DFT results

YLuZr2Co2Ni2Al2 (Pmm2) | BEEF-vdW (remark: doubtful: it includes the strain energy of another functional's geometry) | energy of mixing from YZrCoNiAl and LuZrCoNiAl in the Pmm2 structure: -0.926 meV/atom